First-principles data

Measurements on unstrained ZnS (phase not stated) find an electronic permittivity of 5.1 (from n squared). Measurements on unstrained ZnS (β, F-43m) find a refractive index of 2.4. We ran GGA-PBEsol on 4H-zinc monosulfide (shear strain of +2.25% between the [1-100] and [11-20] directions) and found that its frequency of the lowest Γ-point optical mode (negative values denote imaginary frequencies) is 54.71 cm^-1, its orientationally averaged electronic relative permittivity εr,∞ is 6.065 and its long-wavelength index of refraction (isotropic average) is 2.463. When NiCu2 [P-3m1] is calculated with r²SCAN, the frequency of the lowest Γ-point optical mode (negative values denote imaginary frequencies) is 107.5 cm^-1. When Cu2SnTe3 [Imm2] (biaxial ε∥ = +1%, (010) plane) is calculated with r²SCAN, the frequency of the lowest Γ-point optical mode (negative values denote imaginary frequencies) is 48.39 cm^-1. When CsKNaAs [P-3m1] (lattice parameters set to CsKNaP values) is calculated with GGA-PBEsol (remark: doubtful: it relaxed to a cell whose proportions differ from the given one's by over 8%), the frequency of the lowest Γ-point optical mode (negative values denote imaginary frequencies) is 41.11 cm^-1. We ran GGA-PBEsol on WPdSi2 [P4/mmm] and found that its frequency of the lowest Γ-point optical mode (negative values denote imaginary frequencies) is 59.49 cm^-1. When LaYCo [Immm] (uniaxial [100] strain of +1.6%, laterally clamped) is calculated with r²SCAN, the frequency of the lowest Γ-point optical mode (negative values denote imaginary frequencies) is 50.94 cm^-1. When 1T-VSe2 [P-3m1] (+3% shear strain between [1-100] and [11-20]) is calculated with DFT-LDA (remark: doubtful), the frequency of the lowest Γ-point optical mode (negative values denote imaginary frequencies) is 151.8 cm^-1. When VCuAl [I4mm] is calculated with GGA-PBEsol, the frequency of the lowest Γ-point optical mode (negative values denote imaginary frequencies) is 189.0 cm^-1, the phonon-induced electrical resistivity parallel to the basal plane at 300 K is 21.48 uOhm cm, the e-ph resistivity at 300 K (I ∥ c) is 41.51 uOhm cm, the electron-phonon coupling parameter is 0.288 and the 300 K electron mean free path is 5.810 nm. We ran r²SCAN on SrCu [R-3m] (-3% uniaxial strain along [0001], other dimensions held) and found that its frequency of the lowest Γ-point optical mode (negative values denote imaginary frequencies) is 71.50 cm^-1. We ran r2SCAN+rVV10 on ordered In0.5Ga0.5S0.75Se0.25 [Cm] and found that its frequency of the lowest Γ-point optical mode (negative values denote imaginary frequencies) is 53.73 cm^-1. When LaNiRuSi2 [I-4m2] (lattice parameters set to LaNiRuGe2 values) is calculated with MACE-MPA-0 (machine-learned potential), the frequency of the lowest Γ-point optical mode (negative values denote imaginary frequencies) is 96.73 cm^-1. We ran r²SCAN on In2AlBAs4 [Amm2] and found that its frequency of the lowest Γ-point optical mode (negative values denote imaginary frequencies) is 48.15 cm^-1. We ran rVV10 on xenon(II) chloride [I4/mmm] and found that its frequency of the lowest Γ-point optical mode (negative values denote imaginary frequencies) is 71.34 cm^-1. When MgZn4SeTe4 [R3m] is calculated with PET-OMat-S (machine-learned potential), the frequency of the lowest Γ-point optical mode (negative values denote imaginary frequencies) is 26.30 cm^-1. We ran r²SCAN on KCoSe2 [R3m] and found that its frequency of the lowest Γ-point optical mode (negative values denote imaginary frequencies) is 104.3 cm^-1. When K2PbGeBr6 [R3] is calculated with GGA-PBEsol, the frequency of the lowest Γ-point optical mode (negative values denote imaginary frequencies) is 35.54 cm^-1, the orientationally averaged electronic relative permittivity εr,∞ is 5.082 and the long-wavelength index of refraction (isotropic average) is 2.254. When ZrSn2Se6 [P-3m1] is calculated with r2SCAN+D3(BJ), the frequency of the lowest Γ-point optical mode (negative values denote imaginary frequencies) is 19.37 cm^-1. When CsCl-type MnPd (biaxial ε∥ = +1%, (110) plane) is calculated with PET-OMat-S (machine-learned potential) (remark: not the ground state), the frequency of the lowest Γ-point optical mode (negative values denote imaginary frequencies) is 181.0 cm^-1. We ran HISS on LaAlSeS [Pm] (biaxial ε∥ = +1.6%, (001) plane) and found that its frequency of the lowest Γ-point optical mode (negative values denote imaginary frequencies) is 122.9 cm^-1. When SrScInSnO6 [R3] is calculated with MACE-MPA-0 (machine-learned potential), the frequency of the lowest Γ-point optical mode (negative values denote imaginary frequencies) is 116.8 cm^-1. When Cu3Au-type VPt3 (+1.5% uniaxial strain parallel to [001]) is calculated with r²SCAN, the frequency of the lowest Γ-point optical mode (negative values denote imaginary frequencies) is 107.1 cm^-1. When hexagonal delafossite YCuO2 (biaxial ε∥ = -1%, (0001) plane) is calculated with r²SCAN, the frequency of the lowest Γ-point optical mode (negative values denote imaginary frequencies) is 38.60 cm^-1, the orientationally averaged electronic relative permittivity εr,∞ is 4.658, the long-wavelength index of refraction (isotropic average) is 2.158 and the Δn (ne − no) is -0.152. When cadmium orthosilicate [I4/mmm] is calculated with HISS, the frequency of the lowest Γ-point optical mode (negative values denote imaginary frequencies) is 103.0 cm^-1. When Eu2FeH6 [Fm-3m] (biaxial ε∥ = -1%, (001) plane) is calculated with GGA-PBEsol, the frequency of the lowest Γ-point optical mode (negative values denote imaginary frequencies) is 108.8 cm^-1. We ran GGA-PBEsol on BaZrP2 [R-3m] and found that its frequency of the lowest Γ-point optical mode (negative values denote imaginary frequencies) is 102.5 cm^-1. We ran DFT-LDA on half-Heusler VCoGe and found that its frequency of the lowest Γ-point optical mode (negative values denote imaginary frequencies) is 262.6 cm^-1. We ran r2SCAN+D3(BJ)-ATM on Na6OTe2 [Fm-3m] and found that its frequency of the lowest Γ-point optical mode (negative values denote imaginary frequencies) is 39.34 cm^-1, its orientationally averaged electronic relative permittivity εr,∞ is 4.814, its long-wavelength index of refraction (isotropic average) is 2.194 and its Δn (ne − no) is 0.000. When Pb3Nb2O8 [R-3m] (lattice parameters set to Ba3Nb2O8 values) is calculated with GGA-PBEsol, the frequency of the lowest Γ-point optical mode (negative values denote imaginary frequencies) is -57.99 cm^-1. When TiGe2 [I4/mmm] is calculated with PET-OMat-S (machine-learned potential), the frequency of the lowest Γ-point optical mode (negative values denote imaginary frequencies) is 116.7 cm^-1. When LaHI2 [R3m] is calculated with PET-MAD-S 1.6+D3(BJ) (machine-learned potential), the frequency of the lowest Γ-point optical mode (negative values denote imaginary frequencies) is 68.29 cm^-1. We ran GGA-PBEsol on Si5C3Ge2 [I-4m2] and found that its frequency of the lowest Γ-point optical mode (negative values denote imaginary frequencies) is 68.36 cm^-1. When BaSrNiGa [R3m] (at p = 2 GPa) is calculated with HSE03, the frequency of the lowest Γ-point optical mode (negative values denote imaginary frequencies) is 51.84 cm^-1.